RPBE on r2SCAN geometries run on WSi2 (space group I4/mmm), diffusion of interstitial Ag (remark: not checked against measurements) finished: migration energy in the (001) plane = 2.57 eV, upper-bound activation energy for migration in three dimensions = 3.15 eV